Calculations on the reaction Mo(cht)(CO)3 → Mo(cht)(CO)2* + CO (Mo(cht)(CO)3 = tricarbonyl(cycloheptatriene)molybdenum) at a full inhibitor layer of butylphosphonic acid (bound by BuPO3H2 + OH* → PC4H10O3* + H2O; 3.4 per nm²), less one molecule per cell, on amorphous SiO2 with 4.1 OH per nm² (1.45 nm² cell) with HSE06-D3(BJ)//r²SCAN+rVV10 (remark: not checked against measurements; a spectator ligand has slipped on or left its metal; from a constrained structure, not a true saddle; one patch of a glass that a learned potential made; the slab has a lower form) yield an apparent barrier (transition state vs. separated reactants) of 1.27 eV, an activation energy from the adsorbed state of 1.99 eV and a change in transition-state energy on inhibition, inhibited minus uninhibited, most favourable site on each surface of 0.71 eV.